DFT results

Q: What does RPBE on r2SCAN geometries give for substitutional Ge on the Ta site in amorphous Ta75Si25 (mean of the per-site values) (remark: not checked against measurements; a learned potential made the glass)?
A: The substitution energy (against bulk Ge and bulk Ta) is 0.45 eV.